## the aqueous cleavage of the Si-N bond of SiH-NH at a corner of the cage Si4(NH)6, whose other corners bear H (a cluster model of silicon nitride) by water, 3 further explicit waters, in pure water, associative path
LC-ωPBE-D3(BJ)/SMD//B3LYP-D4 results
remark: this method missed its lab check
Gibbs free energy of the reactant complex relative to the separated reactants at 25 °C: 2.0 kJ/mol
ΔG$_{TS1}$ referenced to the separate reactants (Si–O bond making and H transfer, T = 25 °C): 76.5 kJ/mol
free energy of the adduct intermediate relative to the isolated reactants at 25 °C: 26.8 kJ/mol
free energy of the second transition state (Si–N bond breaking) relative to the isolated reactants at 25 °C: 28.0 kJ/mol
G(product complex) − G(separated reactants) at 25 °C: -94.2 kJ/mol

## aqueous-phase peracetic acid oxidation of the Si-Ge bond in a Si(GeH$_3$)$_2$F-GeH$_3$ cluster representing SiGe, 3 further explicit waters, etchant at 1 mol/L, multistep oxidation
ωB97M-V/SMD//B3LYP-D4 results
remark: this method missed its lab check
Gibbs free energy of the reactant complex relative to the separated reactants at 25 °C: 19.2 kJ/mol
free energy of the adduct intermediate relative to the isolated reactants at 25 °C: 46.9 kJ/mol
Gibbs energy of the second transition state relative to the separated reactants (Ge-O forms, Si-Ge breaks, O-O breaks and 2 H transfers, 25 °C): 80.7 kJ/mol
G(product complex) − G(separated reactants) at 25 °C: -435.1 kJ/mol

## rupture of the Si–N linkage upon OH⁻ attack on Si(NH$_2$)$_3$–NHSiF$_3$ (a molecular model of silicon nitride) in aqueous media, 3 further explicit waters, etchant at 1 mol/L, associative path
r2SCAN-D4/SMD//B3LYP-D4 results
remark: this method missed its lab check
Gibbs free energy of the reactant complex relative to the separated reactants at 25 °C: 13.5 kJ/mol
ΔG$_{TS1}$ referenced to the separate reactants (Si–O bond making and H transfer, T = 25 °C): 61.8 kJ/mol
free energy of the adduct intermediate relative to the isolated reactants at 25 °C: 26.1 kJ/mol
free energy of the second transition state (Si–N bond breaking) relative to the isolated reactants at 25 °C: 47.9 kJ/mol
G(product complex) − G(separated reactants) at 25 °C: -23.9 kJ/mol

## the aqueous oxidation of the Si-Si bond of SiH2(OH)-SiH2F (a cluster model of silicon) by H2O2, 3 further explicit waters, etchant at 1 mol/L, multistep oxidation
r2SCAN-D4/SMD//B3LYP-D4 results
remark: this method missed its lab check
Gibbs free energy of the reactant complex relative to the separated reactants at 25 °C: 13.5 kJ/mol
intermediate Gibbs free energy w.r.t. reactants at infinite separation (unbroken bond, 25 °C): 18.8 kJ/mol
Gibbs free energy of TS2 (Si–O bond formation, Si–Si and O–O bond cleavage, 2 H transfers) relative to the separated reactants at 25 °C: 23.8 kJ/mol
G(product complex) − G(separated reactants) at 25 °C: -551.0 kJ/mol

## aqueous reaction of the HF₂⁻ ion with NbO(OH)₂-NHNbO(OH)₂ (a model cluster for the oxidised surface of niobium nitride) that breaks the Nb–N bond, with 3 extra explicit water molecules and 1 M etchant, route where the new group first attaches to the metal
r2SCAN-D4/SMD//B3LYP-D4 results
remark: this method missed its lab check; includes the metal's uptake of water; the metal may hold too few waters; forms with a further bridge, which can be much lower, were left out
Gibbs free energy of the reactant complex relative to the separated reactants at 25 °C: -54.6 kJ/mol
G(TS1) − G(separated reactants) for Nb–F formation at 25 °C: -26.5 kJ/mol
free-energy difference at 25 °C (first intermediate, with the bond intact and a non-water entering group attached to the metal, minus separated reactants): -103.8 kJ/mol
Gibbs free energy of TS2 (Nb–F bond formation) relative to the separated reactants at 25 °C: -91.4 kJ/mol
second-intermediate free energy referenced to the free reactants (bond not yet broken, entering group other than water bonded to the metal, 25 °C): -114.4 kJ/mol
G(product complex) − G(separated reactants) at 25 °C: -142.9 kJ/mol

## the aqueous cleavage of the Si-N bond of Si(NHSiH3)2F-NHSiH3 (a cluster model of silicon nitride) by HF with HCl, 3 further explicit waters, etchant at 1 mol/L, its parts already together, associative path
ωB97M-V/C-PCM//B3LYP-D4 results
remark: this method missed its lab check
Gibbs free energy of the reactant complex relative to the separated reactants at 25 °C: 13.2 kJ/mol
G(TS1) − G(separated reactants) for Si–F formation at 25 °C: 28.7 kJ/mol
ΔG for forming the first intermediate, an adduct, from the separate reactants at 25 °C: -12.3 kJ/mol
free energy of the hydrogen-transfer transition state TS2 with respect to the isolated reactants at 25 °C: -9.9 kJ/mol
Gibbs free energy change from the separated reactants to the second intermediate, an adduct, at 25 °C: -32.9 kJ/mol
free energy of the Si–O bond-forming transition state TS3 relative to the isolated reactants at 25 °C: -18.5 kJ/mol

## the aqueous oxidation of the In-As bond of In(OH)2(H2O)-AsH2 (a cluster model of InAs) by Cl2, 3 further explicit waters, etchant at 1 mol/L, multistep oxidation
ωB97M-V/SMD//B3LYP-D4 results
remark: this method missed its lab check; includes the metal's uptake of water; the metal may hold too few waters
Gibbs free energy of the reactant complex relative to the separated reactants at 25 °C: 3.6 kJ/mol
Gibbs energy of the first transition state relative to the separated reactants (In-Cl forms, As-Cl forms and Cl-Cl breaks, 25 °C): 31.1 kJ/mol
Gibbs energy of the intermediate relative to the separated reactants (with the bond whole and a new group other than water on the metal after the oxidant has split, 25 °C): -253.3 kJ/mol
Gibbs free energy ΔG at 25 °C of the second transition state, involving cleavage of the In–As bond and 3 hydrogen transfers, referenced to infinitely separated reactants: -236.6 kJ/mol
G(product complex) − G(separated reactants) at 25 °C: -316.4 kJ/mol

## oxidation by aqueous H$_2$O$_2$ of the Ge–H bond in SiGe modeled as a Ge(SiH$_3$)$_3$–H cluster, 3 further explicit waters, etchant at 1 mol/L, one-step oxidation
PBE0-D3(BJ)/SMD//B3LYP-D4 results
remark: this method missed its lab check
Gibbs free energy of the reactant complex relative to the separated reactants at 25 °C: 28.0 kJ/mol
free energy barrier from the separated reactants at 25 °C for forming Ge–O and H–O bonds and breaking Ge–H and O–O bonds with transfer of 4 H: 125.0 kJ/mol
G(product complex) − G(separated reactants) at 25 °C: -328.5 kJ/mol